{"formula": "CuMg2O3", "sg": "C2/m", "xc": "r²SCAN and HSE06", "electronic dielectric constant": 3.86, "vibrational part of the static dielectric constant": 8.86, "refractive index (RI)": 1.97, "birefringence δ": 0.267, "sub-bandgap reflectance": 0.106, "clamped-ion polarisability [Å³ per formula unit]": 6.61}
{"formula": "Tb3Cu3Sb4", "sg": "I-43d", "case": "600 K", "xc": "DFT (r2SCAN)", "median mean free path Λ of thermal energy carriers [nm]": 16, "κ-weighted median phonon speed [km s⁻¹]": 2.2, "median phonon scattering time for heat-carrying modes [ps]": 5.6}
{"formula": "Ag3Bi3SnS8", "sg": "R-3m", "xc": "DFT (r2SCAN)", "rms vibrational amplitude of silver along a single axis at T = 0 K [angstrom]": 0.052, "rms vibrational amplitude of bismuth along a single axis at T = 0 K [angstrom]": 0.037, "rms vibrational amplitude of tin along a single axis at T = 0 K [angstrom]": 0.039, "rms vibrational amplitude of sulfur along a single axis at T = 0 K [angstrom]": 0.058}
{"formula": "KSmS2", "sg": "R-3m", "xc": "r²SCAN+rVV10", "phonon free energy at 50 K [meV/atom]": 31, "phonon free energy at 100 K [meV/atom]": 27, "phonon free energy at 200 K [meV/atom]": 8, "phonon free energy at 298 K [meV/atom]": -21, "phonon free energy at 600 K [meV/atom]": -155, "phonon free energy at 1000 K [meV/atom]": -391}